DFT results

When Hf3VFe8 (R3m) is calculated with PET-OMat-S (machine-learned potential), the mean atomic volume is 13.6 Å^3/atom.
When PbZn<sub>4</sub>S<sub>3</sub>Se<sub>2</sub> (R3m, No. 160) is calculated with DFT (PBEsol), the mean atomic volume is 22.9 Å^3/atom.